Calculated properties

HSE06 on r²SCAN geometries predicts that a Zn atom (bonded to 4 O at 1.96 to 2.12 Å) (the higher in coupling of 2 such) in amorphous Ga-Zn oxide (Ga:Zn = 1:5) (defect-free, quenched sample 4) (remark: such values missed their lab check; a learned potential made the glass) has a quadrupole coupling C_Q of ⁶⁷Zn of 38.6 MHz. HSE06 on r²SCAN geometries predicts that a Zn atom (neighbours O at 1.92, 1.95 and 1.98 Å; H at 1.76 Å; nearest metal Zn at 2.73 Å; 1.76 Å from the defect) at an O vacancy holding one H (charge +1; as H on metal; the missing O was bonded to 4 Zn; nearest metals Zn at 1.9 Å, Zn at 2.0 Å, Zn at 2.0 Å, Zn at 2.6 Å and In at 3.0 Å) in amorphous In-Zn-O with In:Zn = 1:5 (remark: such values missed their lab check; a learned potential made the glass) has a quadrupole coupling C_Q of ⁶⁷Zn of 19.0 MHz and a field-gradient asymmetry η of 0.24. DFT (r2SCAN) gives a Zn atom (bonded to 4 O; 2.20 Å from the defect) at an O vacancy (charge +2; the missing O was bonded to 4 Zn; nearest metals Zn at 2.2 Å, Zn at 2.6 Å, Zn at 2.8 Å, Ga at 3.1 Å and Zn at 3.3 Å) in amorphous Ga-Zn-O with Ga:Zn = 1:2 (remark: such values missed their lab check; a learned potential made the glass; includes a lasting rearrangement of the glass) a quadrupole coupling C_Q of ⁶⁷Zn of -21.2 MHz and a field-gradient asymmetry η of 0.52. LAK on r²SCAN geometries predicts that a Zn atom (bonded to 3 O and 1 H; to 4 O without the defect; 1.76 Å from the defect) at an O vacancy with two H 4.3 Å away (charge 0; as two H on metals; the missing O was bonded to 4 In; the metals nearest to the vacant site are In at 2.2 Å, In at 2.7 Å, In at 2.7 Å, In at 2.9 Å and Zn at 3.0 Å) in amorphous In-Zn oxide (In:Zn = 1:2) (remark: such values missed their lab check; a learned potential made the glass; includes a lasting rearrangement of the glass) has a quadrupole coupling C_Q of ⁶⁷Zn of -23.7 MHz.